DFT results

crystal  space group  case  theory  remark  effective formation energy at low temperature (stoichiometric crystal) [eV]
Al2Ca  Fd-3m  added Ca atom, having taken the site of one Al, which it pushed off  r²SCAN + dilute-defect thermodynamics  not checked against measurements  4.51
ScAl  Pm-3m  added Sc atom, having taken the site of one Al, which it pushed off  RPBE + dilute-defect thermodynamics  not checked against measurements; may not be converged with the cell's size; may depend on the cell's size; it's magnetic in only some functionals  3.74